Crystal, System, Theory, Remark, ⁷¹Ga quadrupole coupling C_Q (eQV_zz/h) [MHz]
amorphous InGaZnO4 quenched at 3 K/ps, "Ga atom (bonded to 4 O; 3.76 Å from the defect) at an O vacancy holding one H (charge +1; as H on metal; the missing O was bonded to 2 In, 1 Ga and 1 Zn; nearest metals In at 2.1 Å, Zn at 2.2 Å, Ga at 2.2 Å, In at 2.8 Å and Ga at 3.3 Å)", LAK on r²SCAN geometries, such values missed their lab check; a learned potential made the glass; includes a lasting rearrangement of the glass, -15.4
a-InGaZnO (In:Ga:Zn = 1:3:2), "Ga atom (bonded to 5 O at 1.86 to 2.07 Å), non-defective cell, melt-quench realization 5", HSE06 on r²SCAN geometries, such values missed their lab check; a learned potential made the glass, 13.0